Calculated properties

Ga on Mo's site in amorphous Mo2C (mean over sites) was studied in RPBE on r2SCAN geometries (remark: not checked against measurements; a learned potential made the glass; sites were chosen for an easy hop of the host's atom), where its binding energy to a neighbouring Mo vacancy (positive if they attract) equals 0.25 eV.